When a near-interface V_Ga at HfO₂/GaN(0001) (GaN side of interface 1, the Ga-face (0001) of GaN facing HfO₂, 0.9 Å in, 3 N and 1 O neighbours) is calculated with HSE06 hybrid DFT (remark: one site in one model; a metastable level; includes a wider rearrangement of the stack; this method missed its lab check), the transition level above valence band of GaN (0/-1) is 1.47 eV, the transition level below conduction band of GaN (0/-1) is 1.74 eV, the transition level above valence band of amorphous HfO2 (0/-1) is 2.53 eV and the transition level below conduction band of amorphous HfO2 (0/-1) is 3.03 eV. When an O vacancy with added N near the interface of HfO2/SiO2 on Si0.75Ge0.25(001) strained to Si (0.1 Å inside the amorphous SiO₂ layer, measured from interface 1 with the upper (001) face of Si₀.₇₅Ge₀.₂₅) is calculated with HSE06 hybrid DFT (remark: one site in one model; not checked against measurements), the passivation reaction energy (negative if exothermic) exchanging atoms with N2 molecules (Fermi level at mid-gap of Si0.75Ge0.25) is -0.56 eV and the passivation reaction energy (negative if exothermic) from NH3, releasing 3/2 H2 (Fermi level at mid-gap of Si0.75Ge0.25) is 0.55 eV. When substitutional Co on the La site (CoLa) in hexagonal La₂O₃ (net magnetization 2 μB (q = -2), 1 μB (q = -3)) is calculated with HISS (remark: it has rearranged away from the named sites; a lower electronic state was found; such values missed their lab check), the vertical photoionization energy (electron release from charge -3) is 1.43 eV. We ran HSE06 hybrid DFT on the Sb–Au complex (SbSi–AuSi) in c-Si (energetically preferred configuration in each charge state) (remark: the spin is unsure) and found that its transition level above the valence band top at a hydrostatic volume change of -1.5% (0/-1) is 0.796 eV, its transition level above the valence band top at a hydrostatic volume change of +1.5% (0/-1) is 0.781 eV, its transition level above the valence band top at -2% biaxial strain in the (001) plane in the most favourable orientation (0/-1) is 0.788 eV, its transition level above the valence band top at +2% biaxial strain in the (001) plane in the most favourable orientation (0/-1) is 0.753 eV, its transition level above the valence band top at -1% strain under uniaxial stress along [110] in the most favourable orientation (0/-1) is 0.770 eV and its transition level above the valence band top at +1% strain under uniaxial stress along [110] in the most favourable orientation (0/-1) is 0.779 eV. We ran PBE0-D3(BJ)/SMD//B3LYP-D4 on the aqueous cleavage of the Si-Ge bond of Si(GeH3)2(OH)-GeH3 (a cluster model of SiGe) by water (helped by NH3) (3 further explicit waters, etchant at 1 mol/L, direct path with no adduct) (remark: this method missed its lab check) and found that its Gibbs energy of the reactant complex relative to the separated reactants (25 °C) is 7.6 kJ/mol, its Gibbs energy of the first transition state relative to the separated reactants (Si-O forms, Si-Ge breaks and H transfer, 25 °C) is 53.3 kJ/mol, its Gibbs energy of the intermediate relative to the separated reactants (with the bond broken and a new group on the center, 25 °C) is 19.6 kJ/mol, its Gibbs energy of the second transition state relative to the separated reactants (H transfer, 25 °C) is 28.4 kJ/mol and its Gibbs energy of the product complex relative to the separated reactants (25 °C) is -50.6 kJ/mol. We ran r2SCAN meta-GGA on an In atom (bonded to 6 O; 3.47 Å from the defect) at an O vacancy holding two H (charge +2; as one H on metal and a hydroxyl; the missing O was bonded to 4 In; nearest metals In at 2.1 Å, In at 2.3 Å, In at 2.3 Å, In at 2.6 Å and Ga at 3.5 Å) in amorphous oxide with a metal composition of In:Ga:Zn = 3:1:2 (remark: not checked against measurements; a learned potential made the glass; without the cell's charged background, about 0.2 eV higher per unit of positive charge; with the core hole its sign may differ) and found that its initial-state In 1s binding-energy shift (relative to its element's mean in the defect-free film) is 0.00 eV and its initial-state In 1s binding-energy shift (relative to the same atom without the defect) is -0.01 eV. When the reactant complex of the gas-phase ligand exchange ScCp2Cl + AlH3 → ScHCpCl + AlH2Cp (calculated as a singlet) is calculated with ωB97M-V//ωB97X-D3(BJ) (remark: not checked against measurements), the enthalpy at 298 K relative to the separated reactants is -156.7 kJ/mol. When the reaction WF6(g) + 2 NH3(g) → W(s) + N2(g) + 6 HF(g) is calculated with r2SCAN+rVV10//rev-vdW-DF2 (remark: this method missed its lab check, putting depositions too far uphill), the electronic reaction energy is 4.92 eV, the reaction free energy with each gas at 1 bar (200 °C) is 2.01 eV, the reaction free energy with each gas at 1 bar (300 °C) is 1.46 eV and the reaction free energy with each gas at 1 bar (400 °C) is 0.90 eV. We ran ωB97X-D3(BJ) on the transition state for the insertion reaction HfF₄ + SiHCl → Hf(SiHClF)F₃ in the gas phase (singlet channel, step 2 out of 2) and found that its Hf-F distance (bond that the reaction breaks) is 2.61 Å, its Hf-F Mayer bond order (bond that the reaction breaks) is 0.12, its Hf-Si distance (bond that the reaction forms) is 2.65 Å, its Hf-Si Mayer bond order (bond that the reaction forms) is 0.87, its Si-F distance (bond that the reaction forms) is 1.67 Å and its Si-F Mayer bond order (bond that the reaction forms) is 0.91. We ran rev-vdW-DF2 on a bilayer of GaSe-type Ga2SeTe (Se-Ga-Ga-Te from the bottom) on GaSe-type Ga2SeTe (Te-Ga-Ga-Se from the bottom) sliding from AbbA BccB to AbbA CaaC stacking (sites lettered from the bottom, anions in capitals) (remark: not checked against measurements; sensitive to the choice of valence shells) and found that its energy of a shear domain wall (Frenkel-Kontorova model) is 0.704 eV/nm, its energy of a tensile domain wall (Frenkel-Kontorova model) is 1.125 eV/nm and its width of a tensile domain wall (Frenkel-Kontorova model) is 6.16 nm. When Si on Al's site next to Zn on Al's site in α-Al2O3 (R-3c) (charge +1, spin 1/2, about C1 symmetry, nucleus: Si with 6 O at 1.73 to 1.88 Å, part of the defect, 3.23 Å from the atom with the most spin) is calculated with r2SCAN on HSE06 geometries (remark: the isotropic part lacks core polarization), the isotropic ²⁹Si hyperfine coupling a is 1.20 MHz and the axial ²⁹Si hyperfine coupling b (A∥ = a + 2b) is -0.17 MHz. We ran HSE06 on r2SCAN+rVV10 geometries on antipolar orthorhombic (Pbca) ZrO₂ with Sc on 6.25% of cation sites, compensating vacancies on 1.56% and uncompensated vacancies on 3.12% of O sites (fully relaxed, single Zr₃₀Sc₂O₆₁ SQS) (remark: not checked against measurements) and found that its energy relative to the polar Pca21 phase is -2.6 meV per formula unit. We ran r2SCAN meta-GGA on Al on Ga's site next to interstitial N in wurtzite GaN (P63mc) (charge +3, C3v symmetry, local vibrational mode: the 2nd highest of 6, 2-fold degenerate) (remark: may lie within the host's longitudinal optical band) and found that its harmonic wavenumber is 771 cm-1 and its harmonic wavenumber (72-site cell, one k-point) is 784 cm-1. We ran RPBE//r2SCAN+rVV10 on the reaction Al* + 3 F* + 3 Hacnac(g) → Al(acnac)3(g) + 3 HF(g) (acnac = 4-iminopent-2-en-2-olate) at the added Al atom (originally bonded to 5 F) on α-AlF₃(011̄2) + 1 AlF₃ (1.92 nm² surface cell) (remark: r2SCAN+rVV10 missed its lab check on which materials etch) and found that its overall reaction energy per atom removed is 2.38 eV. We ran rev-vdW-DF2 on an ordered monolayer of the sulfonic acid C4H10O3S (R-SO3H → RSO3* + H*, R = butyl, H* on a surface anion) on bare MgO(100) (3.25 molecules per nm², 2 per cell) (remark: not checked against measurements) and found that its reaction energy per molecule (from the uncoated surface and the gas, negative if favourable) is -2.26 eV and its reaction energy per area (from the uncoated surface and the gas, negative if favourable) is -7.3 eV/nm². We ran rev-vdW-DF2 on an ordered monolayer of the alcohol C10H5F17O (R-OH → RO* + H*, R = 1H,1H,2H,2H-perfluorodecyl, H* on a surface anion) on wurtzite ZnO, clean (101̄0) surface (coverage 2.39 molecules nm⁻², 2 per surface cell) (remark: this kind of calculation missed its lab check; such tilts were far too large; protons moved, so the layer isn't quite the equation's product) and found that its mean tilt of the tails from the surface normal is 54.5 degrees. We ran r2SCAN-D4/SMD//B3LYP-D4 on the aqueous cleavage of the Si-Ge bond of Si(OH)2-Ge on an edge of a ten-atom cage cut from silicon and capped with H, as on a (100) face, with Si elsewhere (a cluster model of SiGe) by water (neat H₂O, associative path, 3 added explicit H₂O) (remark: this method missed its lab check) and found that its Gibbs energy of the product complex relative to the separated reactants (25 °C) is -52.1 kJ/mol. When Au interstitial in a-HfSiO₄ (+3 charge state, Fermi level at the middle of the gap, averaged over supercells using the most stable site in each) is calculated with HSE06 on r2SCAN geometries (remark: not checked against measurements; a learned potential made the glass), the solution energy (against a free Au atom) is 2.58 eV. When an O atom (bonded to 1 Ga and 2 Zn; 2.69 Å from the defect) at an O vacancy holding one H (charge -1; as H on metal; the missing O was bonded to 2 Ga and 1 Zn; nearest metals Ga at 1.5 Å, Ga at 1.7 Å, Zn at 2.1 Å, Zn at 3.2 Å and Zn at 3.4 Å) in amorphous oxide with a metal composition of In:Ga:Zn = 1:1:2 is calculated with HSE06 on r2SCAN geometries (remark: such values missed their lab check; a learned potential made the glass; metals trap two of the electrons, and in HSE06 such forms are almost never as stable as charge +1), the quadrupole coupling C_Q of ¹⁷O is 3.84 MHz. We ran r2SCAN meta-GGA on P-for-Si substitution at the (111) twin interface in MnP-type NiSi (Si substitutional site, 1.1 Å off the boundary plane, 1 solute/1.14 nm²) (remark: not checked against measurements) and found that its segregation energy from a substitutional site in bulk NiSi (negative if bound) is -0.41 eV. When the elementary step CoH(PF₃)₃* + * → Co(PF₃)₃* + H* on Co(0001) is calculated with RPBE//rev-vdW-DF2 (remark: this method puts whole depositions too far uphill; a bond is so stretched that an adsorbate may be little more than its pieces; a ligand is bound by another atom than usual), the reaction energy (each species adsorbed separately) is 0.17 eV. When the reaction Si-O + HCl → Si-Cl + H-O of one molecule with one Si-O bond in BSG (Si₃₀B₈O₇₂, B:Si = 4:15) (single typical site, bond length 1.62 Å, target Si coordination: 4 O, leaving O coordination: 2 Si, bond angle at O: 130°, molecule alongside but not yet reacted) is calculated with r2SCAN+rVV10 (remark: the glass is a bond-switching model), the distance from the attacked Si to the leaving O is 1.63 Å, the distance from the attacked Si to the molecule's Cl is 3.19 Å, the distance from the molecule's Cl to the transferred H is 1.28 Å and the distance from the leaving O to the transferred H is 2.83 Å. We ran r2SCAN meta-GGA on one H substituting for O in amorphous In-Ga-Mg oxide (In:Ga:Mg = 1:1:1) (defect charge -1, H bridging Ga and Mg at 1.56 and 1.89 Å respectively, H to nearest O 2.63 Å) (remark: a learned potential made the glass; this method's wavenumbers just missed their lab check) and found that its highest harmonic wavenumber of H is 2015 cm-1 and its Bader charge of H is -0.56 e. When a C atom (bonded to O and 2 C, and to N of the surface) of intact adsorbed hexafluoroacetylacetone (enol) on a-Si₂N₂O terminated by NH₂ (1.7 nm⁻²), OH (3.4 nm⁻²) and NH (3.4 nm⁻²) (θ = 0.85 nm⁻²) is calculated with PBEsol ΔSCF on r2SCAN+rVV10 geometries (remark: not checked against measurements; one small patch, and a learned potential made the glass; the surface is metastable, as it has a lower form; at best metastable, as a reacted form is lower), the core-level C 1s binding-energy shift (relative to C bonded to O and 2 C in gaseous Hhfac, 1.31, 1.36 and 1.52 Å from its heavy neighbours) is -0.84 eV. We ran r2SCAN meta-GGA on an O atom (bonded to 2 In and 1 Ga; 2.82 Å from the defect) at an O vacancy (charge 0; the missing O was bonded to 1 In and 3 Ga; nearest metals Ga at 1.6 Å, Ga at 1.7 Å, Ga at 2.3 Å, In at 2.7 Å and Ga at 3.2 Å) in amorphous In-Ga oxide (In:Ga = 1:2) (remark: such values missed their lab check; a learned potential made the glass) and found that its quadrupole coupling C_Q of ¹⁷O is 5.10 MHz and its field-gradient asymmetry η is 0.11. We ran r2SCAN meta-GGA on an O atom (bonded to 1 In, 1 Ga and 1 Zn; 3.83 Å from the defect) at an O vacancy (charge 0; the missing O was bonded to 2 In and 1 Ga; nearest metals Ga at 1.5 Å, In at 1.7 Å, In at 2.5 Å, Ga at 2.8 Å and Zn at 3.1 Å) in amorphous oxide with a metal composition of In:Ga:Zn = 2:3:1 (remark: not checked against measurements; a learned potential made the glass; with the core hole its sign may differ) and found that its initial-state O 1s binding-energy shift (relative to its element's mean in the defect-free film) is -0.16 eV and its initial-state O 1s binding-energy shift (relative to the same atom without the defect) is -0.10 eV. When Ge-doped BP (F-43m, 3.12% of P sites substituted, 1.3×10²¹ cm⁻³) (periodic dopants in charge state q = 0, undoped lattice parameters from r2SCAN, w/o SOC) is calculated with TASK on r2SCAN geometries (remark: not checked against measurements), the Fermi level below the valence band edge (undoped host with as many holes in jellium) is 0.404 eV. We ran B3LYP-D4/C-PCM with no outer waters on [Fe(C₃H₂O₄)₃]3− in water (octahedral, sextet, ligand bound by 6 carboxyl O; ligand, in any protonation state: malonate) and found that its highest harmonic wavenumber is 3160 cm-1. We ran HISS on O_i point defect near the interface of a-Al₂O₃ on a-InGaZn₄O₇ (depth of 0.3 Å in amorphous Al₂O₃ from interface 2, 3 Al neighbor(s) in charge state 0, 3 Al neighbor(s) in charge state -2) (remark: one site in one model; a metastable level in HSE06; the defect moves or rebonds away from this site; not converged with the cell's size; the same calculation in HSE06 missed its lab check) and found that its transition level above valence band of amorphous InGaZn4O7 (0/-1) is 2.51 eV and its transition level above valence band of amorphous InGaZn4O7 (-1/-2) is 1.92 eV. When the Ti–Li complex (TiAl–LiAl) in wurtzite AlN (P6₃mc) (charge -1, atom: Ti with 4 N at 1.83 to 1.99 Å, part of the defect) is calculated with HSE06 ΔSCF on r2SCAN geometries (remark: such values missed their lab check, which had only other elements), the core-level Ti 2p binding-energy shift (relative to Ti on Al's site at charge +1) is -1.25 eV. We ran PBE0-D3(BJ)/SMD//B3LYP-D4 on the aqueous cleavage of the Si-O bond of Si(OH)2-O in the ring Si(OH)2O(SiH2O)2 (a cluster model of strained SiO2) by H3PO4 with H3O⁺ (3 further explicit waters, etchant at 1 mol/L, its parts already together, associative path) (remark: this method missed its lab check) and found that its Gibbs energy barrier at 25 °C (largest rise from the reactants or any minimum reached first) is 65.3 kJ/mol and its log10 of the Eyring rate per bond in s⁻¹ (25 °C, 1 mol/L of preassociated etchant) is 1.3. When the reaction Hf* + 4 F* + Si(CH3)3(OCH3)(g) → HfF3(OCH3)(g) + SiF(CH3)3(g) at the added Hf atom (originally bonded to 6 F) on HfF₄(100) carrying one additional HfF₄ formula unit (1.52 nm² surface cell) is calculated with HSE06-D3(BJ)//r2SCAN+rVV10 (remark: r2SCAN+rVV10 missed its lab check on which materials etch), the overall reaction energy per atom removed is 1.50 eV.